DFT results

crystal, case, method, remark, result
reaction IrCp(CO)2* → Ir(cyclo[CCHCHCHCH])(CO)2* + H* on Ir(111) precovered with 1.9 (Cp) per nm², supercell area of 1.61 nm², harmonic transition-state theory on r2SCAN+rVV10//rev-vdW-DF2, "the same calculation in rev-vdW-DF2 missed its lab check on clean surfaces' barriers; the layer has a lower arrangement that the search missed; may be too fast, as any rise to the separated fragments isn't counted", "log10 of the reactive sticking coefficient at 300 °C, neglecting site blocking by the layer 0.0"
the reaction RhCl(PF3)2* → RhCl(PF3)* + PF3* on Rh(211) precovered with 11.2 B per nm², 1.78 nm² cell, harmonic transition-state theory on rev-vdW-DF2, "this method missed its lab check on clean surfaces' barriers; the surface itself rearranges; may be too fast, as any rise to the separated fragments isn't counted", log10 of the reactive sticking coefficient at 300 °C 0.0
*CH3CH2I → *CH3CHI + *H on Mo(110) predosed with bromine to 5.3 atoms nm⁻², supercell area of 1.12 nm², harmonic transition-state theory on rev-vdW-DF2, "this method missed its lab check on clean surfaces' barriers; the layer rearranges into a higher form than its reference, and a lower one may exist; the path may rise further; any barrier to entering the layer is left out; only an estimate, as no saddle converged; further bonds break past the saddle", "log10 of the reactive sticking coefficient at 300 °C, neglecting site blocking by the layer -13.7"
reaction Ru(C2H5)Cp(CO)2* → RuCp(CO)2* + C2H5* on Ru(10-15) precovered with 8.9 CO per nm², supercell area of 1.69 nm², harmonic transition-state theory on r2SCAN+rVV10//rev-vdW-DF2, "the same calculation in rev-vdW-DF2 missed its lab check on clean surfaces' barriers; the barrier may be far too high, as the path may not begin at the reactant's lowest pose; any barrier to entering the layer is left out; may be too fast, as any rise to the separated fragments isn't counted", "log10 of the reactive sticking coefficient at 300 °C, neglecting site blocking by the layer 0.0"